Calculations on a sheet of NbWS2Se2 (+1% uniaxial strain along a shortest lattice vector, other dimensions held) with GGA-PBE yield a density of states within about 0.2 eV of the Fermi level of 0.482 states/eV per atom.

With WC, we obtain for a freestanding sheet of TiSiTe (at the lattice parameters of ZrSiTe) a density of states within about 0.2 eV of the Fermi level of 0.406 states/eV per atom.